First-principles data

MS2 run on PtNi3Si4 (Pm, #6) (remark: doubtful: it includes the strain energy of another functional's geometry) finished: formation energy = -0.40 eV/atom
GGA-PBE run on ferroelectric orthorhombic hafnia, +2% biaxial strain in the (001) plane, other dimensions held finished: hole mass (harmonic mean over directions) = 1.998 m_e, energy relative to the unstrained cell = 11.66 meV/atom, mean in-plane stress, positive in tension = 7.803 GPa
GGA-PBEsol run on Sb2GaP2As (P3m1, #156) finished: volume = 27.5 Å³/atom
GGA-PBE run on AgCuIn2S4 (I-4) finished: volume = 23.5 Å³/atom